r²SCAN+rVV10 gives Cr$_2$O$_6$SbTl [R$\bar{3}$, no. 148] a largest atomic magnetic moment of 2.42 μB, a saturation magnetisation μ_0M_s of 0.00 T and a ferromagnetic stabilization energy relative to the lowest competing magnetic order of -11 meV per magnetic atom.
As measured, Na2Cr2O7 (P-1) has a density of 2.52 g/cm³ (286 K) and a cohesive energy of 4730.6 kJ/mol (298 K). DFT-PBE gives Na2Cr2O7 [C2] a crystal density of 1.54 g cm⁻³, a ΔE vs. competing phases of 31 meV per atom and a cohesive energy of the solid of 4.80 eV per atom.
DFT-r2SCAN predicts that TbPd2Cd4 [I4/mmm] has a formation energy per atom of -0.36 eV per atom.
As measured, MoO3 (Pnma) has an electronic permittivity of 5.31. r²SCAN+rVV10 with independent particles and HSE06's gap gives MoO$_3$ [Pm, no. 6] (gap: HSE06, wavelength: 589, thickness: 500) a polarization anisotropy of the absorption onset of 0.50 eV, an absorption coefficient at 589 nm of 0.00 per μm, a maximum theoretical power conversion efficiency (PCE) of a solar absorber layer 500 nm thick of 1.0 % and a high-frequency dielectric constant ε$_∞$ in the independent-particle approximation of 5.37.